First-principles data

AgSnGaF6 (P312, no. 149), (11-20) biaxial strain, ε∥ = -3%, ε⊥ = 0
functional: TASK
calculated minimum direct band gap: 4.149 eV

AlB4N3P2 (Imm2, no. 44)
functional: DFT (PBEsol)
speed of sound (shear waves, polycrystal): 6.221 km s⁻¹
Debye temperature from elastic constants: 980.6 K

GeSi4C4Sn (I-4, no. 82)
functional: DFT (PBEsol)
remark: doubtful
⟨ε∞⟩: 10.45
average κL at room temperature: 74.81 W/m-K
lattice thermal conductivity κ⊥ (normal to c) at room temperature: 74.86 W/m-K
c-axis lattice thermal conductivity at room temperature: 74.73 W/m-K
average κL at room temperature (isotopically pure): 83.08 W/m-K
n_avg (long-wavelength limit, mean over directions): 3.233

Ba2LuWO6 (C2/m, no. 12)
functional: AM05
formation energy per atom: -3.00 eV atom⁻¹